Task: estimate the rev-vdW-DF2 result for Al atom adsorbed on Rh(211) at an Al precoverage of 5.6 nm⁻² (1.78 nm² cell).
Answer: shortest bond from adsorbate Al to surface Rh 2.46 Å and shortest bond from adsorbate Al to surface Al 2.89 Å

Task: estimate the rev-vdW-DF2 result for the AlCl₃/RhAl(110) adsorption system (Al/Rh-terminated, precovered with 15.8 Rh atoms nm⁻²) (1.01 nm² cell) (remark: an adsorbed state may be short-lived).
Answer: shortest bond from adsorbate Al to surface Rh 2.45 Å, shortest bond from adsorbate Cl to surface Rh 2.46 Å and longest Al-Cl bond length within the adsorbate 2.23 Å